With r2SCAN+rVV10//rev-vdW-DF2, we obtain for NH3* + Cl* → NH2* + HCl* on Al-terminated Al3Ti(110) (remark: the same calculation in rev-vdW-DF2 missed its lab check; a lower minimum lies just before the saddle) an activation barrier from the separately adsorbed reactants of 1.51 eV. Calculations on the reaction Ir(MeCp)(chd)* + O* → Ir(cyclo[CH2CHCHCHCHCH])(MeCp)* + OH* on Ir(111) precovered with 7.4 O per nm² (1.61 nm² cell, chd: 1,3-cyclohexadiene) with r2SCAN+rVV10//rev-vdW-DF2 (remark: the same calculation in rev-vdW-DF2 missed its lab check on clean surfaces' barriers; an adsorbed state may be short-lived; the barrier may be too high, as the path starts above the reactants' lowest state) yield an activation barrier from the separately adsorbed reactants of 1.15 eV.